First-principles data

At the DFT-PBEsol level, MgZnSe2 in R-3m (remark: doubtful: the gap is so narrow that the bands may be inverted) shows an electron effective mass of 0.22 m_e.
At the DFT (r2SCAN) level, In2SeI4 in I4/mmm shows an electron effective mass of 0.44 m_e.
According to BLYP, strontium silver selenide (SrAg$_{2}$Se$_{2}$) in No. 164 has an electron effective mass of 0.10 m_e.
According to DFT (r2SCAN), cadmium tin telluride (Cd$_{3}$SnTe$_{4}$) in No. 121 (remark: doubtful) has an electron effective mass of 0.27 m_e.
At the DFT (r2SCAN) level, calcium bismuth sulfide (CaBi$_{2}$S$_{4}$) in No. 63 shows an electron effective mass of 0.26 m_e.
At the GAM level, ZnGa4As4S in R3m (remark: doubtful: the gap is so narrow that the bands may be inverted) shows an electron effective mass of 0.03 m_e.
At the BEEF-vdW level, InGaAl₂Sb₃As in Cm, no. 8 (remark: doubtful: the gap is so narrow that the bands may be inverted) shows an electron effective mass of 0.03 m_e.
At the MVS level, sodium silver telluride (NaAgTe) in No. 194 shows an electron effective mass of 0.16 m_e.
According to DFT-PBEsol, Ca2ZrTiO6 in C2/m has an electron effective mass of 0.80 m_e.
According to WC, cesium sodium selenide (CsNaSe) in No. 187 has an electron effective mass of 0.25 m_e.
According to DFT-PBEsol, lutetium niobate (LuNbO$_{4}$) in No. 63 has an electron effective mass of 0.89 m_e.
According to DFT (r2SCAN), Li2CuAs in F-43m has an electron effective mass of 0.12 m_e.
At the DFT (r2SCAN) level, Mg3BeSe4 in P-43m shows an electron effective mass of 0.22 m_e.
According to HLE17, yttrium scandium niobium oxide (YScNb$_{2}$O$_{8}$) in No. 82 has an electron effective mass of 4.83 m_e.
At the rVV10 level, Li2ThBr6 in P-31m (remark: doubtful) shows an electron effective mass of 6.29 m_e.
According to TASK, ScSeF in No. 194 has an electron effective mass of 0.48 m_e.
According to DFT (r2SCAN), Mg$_{3}$Se$_{2}$Te in No. 44 has an electron effective mass of 0.21 m_e.
At the DFT (r2SCAN) level, Ba3CaFe2O9 in P-3m1 (remark: not the ground state) shows an electron effective mass of 0.59 m_e.
According to rMGGAC, Al3NP2 in P63mc has an electron effective mass of 0.24 m_e.
At the AK13 level, Hf$_{2}$PtS$_{4}$Se$_{2}$ in No. 12 (remark: doubtful) shows an electron effective mass of 0.52 m_e.
According to HLE17, potassium tin hydride (KSnH) in No. 11 has an electron effective mass of 0.19 m_e.
At the DFT (r2SCAN) level, cesium silver oxide (CsAgO$_{2}$) in No. 15 (remark: doubtful) shows an electron effective mass of 2.32 m_e.
At the rVV10 level, W$_{2}$O$_{2}$I$_{3}$Br$_{5}$ in No. 1 shows an electron effective mass of 0.45 m_e.
According to DFT-PBEsol, NaCuAsO$_{4}$ in No. 82 (remark: doubtful) has an electron effective mass of 4.81 m_e.
According to DFT (r2SCAN), indium gallium aluminum antimonide (InGa$_{2}$AlSb$_{4}$) in No. 25 has an electron effective mass of 0.04 m_e.
At the MGGAC level, GeS2O8 in C2/m shows an electron effective mass of 0.85 m_e.
According to DFT-PBEsol, RbLiCdO2 in C2/m has an electron effective mass of 0.33 m_e.
According to WC, KNbS2 in P-6m2 has an electron effective mass of 0.85 m_e.
According to AM05+U+SOC, Cs$_{2}$MnCl$_{4}$Br$_{2}$ in No. 139 has an electron effective mass of 0.98 m_e.
At the DFT-PBEsol level, CsRbYInO$_{4}$ in No. 10 shows an electron effective mass of 0.31 m_e.
According to DFT (r2SCAN), tin mercury magnesium telluride (SnHg$_{2}$MgTe$_{4}$) in No. 82 has an electron effective mass of 0.33 m_e.
According to DFT (r2SCAN), Al5PAsSb3 in Imm2 has an electron effective mass of 0.41 m_e.